Computed values

Q: What does r2SCAN give for In-site Al at the 30° P-core Shockley partial in indium(III) phosphide (F-43m, No. 216) (Burgers vector 1/6⟨112⟩, line along ⟨110⟩, glide plane (111), core structure: glide set, with its core atoms paired along the line, one defect per 16.7 Å of line)?
A: The nearest-neighbour distance of Al in the bulk, charge state 0 is 2.40 angstrom, the Löwdin atomic charge on Al in the bulk (q = 0) is 0.41 e and the relaxation volume Ω_rel in the bulk for charge state 0 is -12.1 Å^3.